DFT results

We ran PET-OMat-S (machine-learned potential) on ordered Cd₀.₅Mg₀.₅S₀.₅Se₀.₅ (R3m) and found that its average volume per atom is 26.4 Å3/atom.
When InSbNi2O6 (R3) (-2% biaxial strain in the (0001) plane) is calculated with PBEsol, the average volume per atom is 10.7 Å3/atom.
We ran PBE on AuAg (R3̄m) (CuPt-type before relaxation) and found that its density of states within about 0.2 eV of the Fermi energy is 0.280 states/eV per atom, its average v_F is 13.37 10⁵ m/s and its energy difference ΔE with respect to the R3̄m phase is -16.84 meV per atom.
When CaZn₂P₂ (P3̄m1) (+0.75% equibiaxial strain in (112̄0)) is calculated with PBEsol (remark: without LO-TO splitting), the highest optical phonon frequency at Γ is 294 1/cm.
We ran AM05 on GeSi5N8 (R-3m) (remark: doubtful) and found that its direction-averaged hole mass m_h (harmonic mean) is 0.996 m_e.
When gamma-InSe (R3m) is calculated with HSE06@PBE, the computed minimum direct band gap is 0.850 eV. In the lab, InSe (R3m) shows a smallest direct gap of 1.35 eV (rhombohedral).
When ordered Ge₀.₂₅Si₀.₇₅ (P4̄m2) is calculated with MACE-MPA-0 (machine-learned potential), the modulus of rigidity (Hill average) is 45.68 GPa, the modulus of elasticity (Hill average) is 115.1 GPa, the elastic constant C11 is 150.7 GPa, the elastic constant C12 is 27.99 GPa, the elastic constant C13 is 59.93 GPa and the elastic constant C33 is 122.3 GPa.
When MoZrN2 (P4/mmm) is calculated with vdW-DF, the bulk modulus K is 251 GPa.
When Ti3SiO4 (Imm2) is calculated with PBEsol, the enthalpy of formation is -2.22 eV/atom.
We ran r2SCAN on a freestanding sheet of Bi₂InSbS₆ and found that its effective mass of electrons is 0.27 m_e.
We ran PBE+D3(BJ) on Hf₂ZrSe₅Te (Cm) (-1.5% equibiaxial strain in (100)) and found that its strain energy per atom is 2.641 meV per atom and its average in-plane stress (tensile positive) is -1.050 GPa.
When LiNO3 (R-3c) is calculated with PBE+D3, the average volume per atom is 9.6 Å3/atom.
When paraelectric CsH₂PO₄ (+0.75% equibiaxial strain in (001)) is calculated with revPBE+D3(BJ) (remark: doubtful), the direction-averaged hole mass m_h (harmonic mean) is 5.958 m_e.
We ran revTPSS on Fe₂CoGa (Fm3̄m) and found that its magnetic moment per atom is 1.54 Bohr magnetons per atom. When it is measured, the saturation moment per atom is 1.27 μB (L2_1).
We ran PBE+D3(BJ) on ordered In₀.₅Ga₀.₅N (P4̄m2) (uniaxial [100] strain of -1%) and found that its strain energy per atom is 0.855 meV per atom and its stress along the uniaxial loading direction (positive for tension) is -2.011 GPa.
When VW₃Si₈ (Immm) is calculated with r2SCAN, the average volume per atom is 13.2 Å3/atom.
We ran LDA on Mn2PCl (P4mm) and found that its magnetic moment per atom is 0.00 Bohr magnetons per atom.
When a sheet of Zr4SSe7 (-1.5% biaxial strain in its plane) is calculated with PBE, the average nearest-neighbor distance is 2.656 Å, the z_max − z_min of the atomic positions is 3.281 Å, the shortest S nearest-neighbour distance is 2.554 Å and the maximum first-shell bond length around sulfur is 2.558 Å.
When Ga₂S₃ (R3̄c) (at the lattice parameters of In₂S₃) is calculated with PBEsol, the average nearest-neighbor distance is 2.604 Å and the Ga-site bond length averaged over the 6 nearest neighbours is 2.609 Å.
We ran PBE on LuScTa₂O₈ (P2) and found that its enthalpy of formation is -3.26 eV/atom.
We ran BLYP on ordered CdS₀.₅Se₀.₅ (Pmc2₁) (Pmc21 chemical order, 25% hetero-pairs) and found that its enthalpy of formation is -0.74 eV/atom.
We ran LDA on rutile SnO₂ (P4₂/mnm) (+3% [001] uniaxial strain, lateral dimensions fixed) and found that its direction-averaged hole mass m_h (harmonic mean) is 1.409 m_e, its strain energy per atom is 12.98 meV per atom and its stress along the uniaxial loading direction (positive for tension) is 10.96 GPa.
We ran PBEsol on HfW₃Si₃Ge (Pm) (remark: doubtful: it includes the strain energy of another functional's geometry) and found that its enthalpy of formation is -0.17 eV/atom.
We ran HSE06 on BaPbSn₂O₆ (Amm2) (-0.5% equibiaxial strain in (001)) and found that its computed bandgap is 2.82 eV.
We ran LDA on wurtzite GaP (+2% biaxial strain in (101̄0), no Poisson relaxation) and found that its strain energy per atom is 10.48 meV per atom and its average in-plane stress (tensile positive) is 4.103 GPa.
We ran GW (G₀W₀@PBE) on ordered Hg₀.₅Mg₀.₅S (P3m1) (uniaxial [0001] strain of +1%) and found that its computed minimum direct band gap is 1.392 eV.
We ran CHGNet 0.3.0 (machine-learned potential) on AlGa2Sb3 (I-4m2) and found that its average volume per atom is 29.8 Å3/atom.
When CaSnGe2 (P4/mmm) is calculated with PBEsol, the enthalpy of formation is -0.33 eV/atom.
When B₃NP₂ (P3m1) is calculated with PET-MAD-S 1.6 (machine-learned potential), the average volume per atom is 9.8 Å3/atom.
When PbTaCSn (Pmm2) is calculated with LAK, the density of states within about 0.2 eV of the Fermi energy is 0.289 states/eV per atom and the average v_F is 5.562 10⁵ m/s.
We ran HSE06@PBE on Mg₆WTeO₁₂ (R3̄) and found that its computed bandgap is 5.12 eV.
We ran PW91 on HfNbO4 (P-4m2) and found that its density of states within about 0.2 eV of the Fermi energy is 0.661 states/eV per atom.